According to DFT-PBEsol, tetragonal barium tungstate (element: O) (remark: with PBEsol standing in) has a largest ¹⁷O CSA span of 320 ppm.